First-principles data

| Crystal | Case | Functional | Remark | Hf 4f core-level shift relative to the same atom in the defect-free structure [eV] |
|---|---|---|---|---|
| orthorhombic Hf0.5Zr0.5O2 between TiN(111) electrodes with 5.6 more O per nm² | Hf atom (bonded to 6 O at 2.05 to 2.43 Å and 1 N at 2.09 Å; bonded to the added N; 2.8 Å into the orthorhombic Hf0.5Zr0.5O2 from the electrode's outer plane that the polarization points towards) at N on O's site (1.5 Å outside the electrode's outer plane that the polarization points towards) in a stack | LAK ΔSCF on r2SCAN geometries | atoms' shifts narrowly missed their lab check; one small model of the interface; the oxide has a head-to-head domain wall; without the defect, a final state screened by an electron from the metal, up to 1 eV under the poorly screened one; a final state screened by an electron from the metal, up to 1 eV under the poorly screened one; the frozen core made Hf's shifts 21% too large in test molecules | -0.44 |